orthorhombic tungsten molybdenum sulfide WMoS$_4$ [#59], atomically thin sheet, 1 layer | r2SCAN+D3(BJ) | cleavage energy E$_{cl}$: 0.45 J m-2
m-GaTe, atomically thin sheet, 2 layers | PBE+D3(BJ) (remark: doubtful: the k-mesh, or the interpolation on it, may be too coarse) | cleavage energy E$_{cl}$: 0.55 J m-2
Hf3SnSe2S6 [C2/m], sheet, 2 layers | MACE-MPA-0+D3(BJ) (machine-learned potential) | cleavage energy E$_{cl}$: 0.41 J m-2
trigonal In$_2$SeS [#156], atomically thin sheet, 1 layer | PBE+D3(BJ) | cleavage energy E$_{cl}$: 0.30 J m-2
rhombohedral InGaSeTe [#160], atomically thin sheet, 2 layers | r2SCAN+D3(BJ) | cleavage energy E$_{cl}$: 0.27 J m-2
orthorhombic BN [#42], atomically thin sheet, 2 layers | rev-vdW-DF2 | cleavage energy E$_{cl}$: 0.37 J m-2
monoclinic WMoS$_2$Se$_2$ [#8], atomically thin sheet, 1 layer | PET-OMAD-S+D3(BJ) (machine-learned potential) | cleavage energy E$_{cl}$: 0.87 J m-2
2H-WSSe, atomically thin sheet, 2 layers | PBE+D3(BJ) | cleavage energy E$_{cl}$: 0.64 J m-2
InTe [P63/mmc], sheet, 1 layer | PET-OMat-S+D3(BJ) (machine-learned potential) | cleavage energy E$_{cl}$: 0.31 J m-2
rhombohedral GeBi$_2$Te$_4$ [#160], atomically thin sheet, 2 layers | rVV10 | cleavage energy E$_{cl}$: 0.51 J m-2
Ge2SeTe [P21/m], sheet, 1 layer | rev-vdW-DF2 | cleavage energy E$_{cl}$: 0.49 J m-2
hexagonal BiTeCl [#186], atomically thin sheet, 2 layers | PBE+D3(BJ) | cleavage energy E$_{cl}$: 0.35 J m-2